low-density a-InGaZnO4 model with ρ = 5.24 g·cm⁻³, H atom (neighbours Ga at 1.69 Å (which has 3 O), Ga at 1.82 Å (2 O); nearest O at 2.59 and 2.74 Å) at an O vacancy holding one H (charge -1; as H on metal; the missing O was bonded to 2 Ga and 1 Zn; nearest metals Ga at 1.7 Å, Ga at 1.8 Å, Zn at 3.1 Å, Zn at 3.3 Å and In at 3.4 Å) / LAK on r²SCAN geometries (remark: such values missed their lab check, which had only other elements; a learned potential made the glass; metals trap two of the electrons, and in HSE06 such forms are almost never as stable as charge +1) / nuclear quadrupole coupling constant C_Q of ²H: 0.059 MHz / asymmetry parameter η of the electric field gradient tensor: 0.36